| formula | functional | remark | result |
|---|---|---|---|
| RuO(C2H5)F3* → RuO(C2H4)F3* + H* on Ru(0001) | r2SCAN+rVV10//rev-vdW-DF2 | the same calculation in rev-vdW-DF2 missed its lab check | ETS − EIS, with the adsorbed reactant as initial state 0.80 eV |
| the reaction HCHO* → CH2* + O* on Mo(111) | optB88-vdW//rev-vdW-DF2 | the same calculation in rev-vdW-DF2 missed its lab check | ETS − EIS, with the adsorbed reactant as initial state 0.55 eV; TS energy vs. gas-phase reactant -1.64 eV |